DFT-r2SCAN gives In5NP2As2 [R3m] (at 4 GPa) (remark: without LO-TO splitting) a highest phonon wavenumber at q = 0 (without LO–TO splitting) of 531 cm^-1.
DFT-HSE06 gives AgPt [P4/nmm] (in the RuPt lattice) (remark: without LO-TO splitting) a highest phonon wavenumber at q = 0 (without LO–TO splitting) of 254 cm^-1.
DFT-r2SCAN gives TlLiCd3O4 [Cm] (remark: without LO-TO splitting) a highest phonon wavenumber at q = 0 (without LO–TO splitting) of 537 cm^-1.
DFT-PBEsol predicts that Au3AgZn4 [R-3m] (at a pressure of 5 GPa) (remark: without LO-TO splitting) has a highest phonon wavenumber at q = 0 (without LO–TO splitting) of 177 cm^-1.